1. zinc-blende AlP (No. 216), Ta-on-Al substitution, charge +2, no free-carrier scattering, 1e20 defects/cm³: PBEsol (partly with r2SCAN force constants) + T-matrix and Boltzmann transport (remark: the same calculation in r2SCAN missed its lab check on dopants that give free carriers; the defect's scattering is probably a little low; from a small supercell, whose images affect the defect strongly) lattice thermal conductivity κL at 300 K including only the force-constant perturbation of the defect 49.3 W m-1 K-1
2. ZnInGaO4 (R3m), Ge on Ga's site, ordered model, charge +1, no free-carrier scattering, 1e20 defects/cm³: PBEsol (partly with r2SCAN force constants) + T-matrix and Boltzmann transport (remark: the same calculation in r2SCAN missed its lab check on dopants that give free carriers; the defect's scattering is probably a little low; the real, disordered material conducts heat much less well) κL ∥ c at 300 K 16.5 W m-1 K-1